At the PBEsol ΔSCF on HSE06 geometries level, an O atom (bonded to 2 Zn at 1.92 to 1.97 Å and 2 In at 2.13 to 2.35 Å; 5.0 Å from the defect's centre; 2.9 Å into the amorphous InGaZn4O7 from the interface) at an O vacancy (charge 0; 0.6 Å into the amorphous InGaZn4O7 from the interface) in a stack of all-amorphous HfO2-on-InGaZn4O7 stack (remark: atoms' shifts narrowly missed their lab check; one small model of the interface) shows a change in the same atom's O 1s binding energy on introducing the defect of 0.02 eV, an initial-state O 1s binding energy shift relative to the same atom in the defect-free structure of 0.02 eV and a final-state contribution to the O 1s core-level shift relative to the same atom without the defect of 0.00 eV. According to r2SCAN on r2SCAN+rVV10 geometries, a surface Ga atom (bonded to 3 N, and to F of the adsorbate; 0.1 Å below the adsorbate-free surface's top heavy atom) beside intact adsorbed MoF6 on clean (10-10)-oriented GaN surface (areal coverage of 1.01 per square nanometer) has a Q_Bader of Ga (ground state) of 1.68 e and a final-state Bader charge of Ga, including the core-hole charge of 2.01 e. According to LAK on r2SCAN geometries, a Zn atom (bonded to 4 O at 2.00 to 2.11 Å) in amorphous phase of In-Ga-Zn-O with 1:3:6 cation stoichiometry (pristine, quenched model 5) (remark: such values missed their lab check; a learned potential made the glass) has a ⁶⁷Zn NMR quadrupolar coupling parameter C_Q of 25.6 MHz. At the r2SCAN+rVV10 level, GaMe3 adsorbed on Si(111), with one OH on each top Si atom (molecular adsorption, coverage 0.87 nm⁻²) (remark: an idealized termination; some Bader basins are ill defined) shows a q_ads (Bader, net) of 0.00 e. According to r2SCAN+rVV10 on rev-vdW-DF2 geometries, an ordered monolayer of the sulfonic acid C10H5F17O3S (R-SO3H → RSO3* + H*, R = 1H,1H,2H,2H-perfluorodecyl, H* on a surface anion) on bare (1-102) surface of α-Al2O3 (molecules packed at 2.05 per nm², 1 to a cell) (remark: not checked against measurements) has an energy of reaction per attached molecule starting from the unfunctionalised substrate and the gas (negative if downhill) of -4.49 eV. At the HISS level, Ta on Ga's site in CuAu-I ordered InGaAs2 (space group P-4m2) (net spin 0 μB at charge +2 and 1 μB at charge +1) (remark: this method missed its lab check) shows a charge-state transition level (2+/+) referenced to the VBM of 0.10 eV and a charge-state transition level (2+/+) under the CBM of 0.84 eV. According to TASK, the V_O + 2F defect close to the orthorhombic Hf0.5Zr0.5O2(100)/amorphous Al2O3 interface (0.0 Å from interface 1 on the amorphous Al2O3 side) (remark: one site in one model; the same calculation in HSE06 missed its lab check) has a position of the 0/-2 level above the valence-band top of orthorhombic Hf0.5Zr0.5O2 of 4.98 eV. At the rev-vdW-DF2 level, an adsorbed layer of atomic fluorine on the Al-terminated RuAl(100) surface (F coverage of 5.6 atoms/nm²) (remark: this method missed its lab check on pure metals; has an imaginary mode, so a lower structure may lie near) shows an average binding energy per F with μ_F = E(HF, g) − ½ E(H2, g), negative if exothermic of -1.90 eV. According to HSE06 hybrid DFT, a complex of a C substitutional on O and a Nb substitutional on Hf (C_O–Nb_Hf) in m-hafnium(IV) oxide (charge +2, spin 1/2, on the O site with 3 Hf at a mean 2.08 Å, about C1 symmetry, nucleus: O with 1 Nb at 2.13 Å and 3 Hf at 2.13 to 2.33 Å, 2.76 Å from the atom with the most spin) has a ¹⁷O isotropic hyperfine coupling constant of -6.00 MHz, a ¹⁷O dipolar hyperfine coupling T (A∥ = a_iso + 2T) of -2.80 MHz, a ¹⁷O quadrupole coupling constant of 1.14 MHz, an EFG asymmetry parameter η of 0.86, a site spin magnetisation (Voronoi-cell integration) of 0.018 electrons and a net s-electron spin within the atom's projector augmented-wave sphere of 0.001 electrons. At the HSE06 ΔSCF level, a C atom (bonded to 1 C at 1.51 Å and 3 Si at 1.96 to 1.99 Å; 1.6 Å from the defect's centre; 5.5 Å into the 4H-SiC from the interface) at a Si vacancy (charge +2; 6.8 Å into the 4H-SiC from the interface) in a stack of SiO2/4H-SiC(11-20) stack (remark: atoms' shifts narrowly missed their lab check; one small model of the interface; atoms move off their sites) shows a change in the same atom's C 1s binding energy on introducing the defect of 1.87 eV. At the r2SCAN with HSE06 band edges level, a Sc substitutional on In (Sc_In) in ordered In0.125Al0.875N (space group Cm) (ordered alloy, Δμ_Sc = -4.17 eV and Δμ_In = 0 eV relative to the elemental phases) (remark: not checked against measurements) shows an E_f(q = 0, E_F = E_VBM) of 0.65 eV and a midgap formation energy of 0.65 eV. At the HSE06 hybrid DFT level, a complex of an Y substitutional on La and a Zr substitutional on La (Y_La–Zr_La) in hexagonal lanthanum sesquioxide (charge 0, spin 1/2, about Cs symmetry, nucleus: O with 1 Zr at 2.06 Å and 3 La at 2.45 to 2.94 Å, 2.06 Å from the atom with the most spin) (remark: this charge is never the stable one) shows an atomic p spin population ρ_p (PAW sphere) of 0.004 electrons. At the HSE06-D3//r2SCAN+rVV10 level, SiMe3(NHSiMe3) adsorbed on bare wurtzite ZnO(10-10) (coverage 0.54 per nm², reacted: split into Si2C5H16N (on O and Zn) and CH3 (on Zn), 1 Si-C bond opened) (remark: not checked against measurements; other products may be lower) shows a reactive adsorption energy relative to the gas-phase molecule (negative = exothermic) of -2.71 eV. According to PBEsol on HSE06 geometries, a S substitutional on O (S_O) in α-quartz germanium(IV) oxide (charge +1, spin 1/2, about C1 symmetry, nucleus: O with 2 Ge at 1.73 to 1.75 Å, 3.02 Å from the atom with the most spin) (remark: a lower, rearranged state exists) has a ¹⁷O isotropic hyperfine coupling constant of -3.06 MHz, a ¹⁷O dipolar hyperfine coupling T (A∥ = a_iso + 2T) of -8.02 MHz, a ¹⁷O quadrupole coupling constant of -6.86 MHz and a site spin magnetisation (Voronoi-cell integration) of 0.049 electrons. At the r2SCAN+rVV10 level, Zn-doped rock-salt CaO (4 Zn replacing Ca in 16 formula units) (P1, one SQS, σ_ij = 0, pseudocubic frame with a ≤ b ≤ c) (remark: not checked against measurements; functionals give different space groups; includes local shifts around the defects) shows a polar displacement parallel to a averaged over calcium sites of 0.002 Å, a b component of the average Ca polar displacement of 0.006 Å, a mean Ca polar displacement along the c axis of 0.026 Å and an ionic polarisation (point-charge model, formal valences) of 6.7 μC/cm². According to PBEsol on HSE06 geometries, a Zn substitutional on Si (Zn_Si) in zinc-blende Si0.5Ge0.5 (an ordered alloy, charge -1, spin 1/2, about Cs symmetry, nucleus: Si with 4 Ge at 2.40 Å, 6.02 Å from the atom with the most spin, mean of 2 alike) (remark: probably depends on the cell's size) has a site spin magnetisation (Voronoi-cell integration) of 0.011 electrons.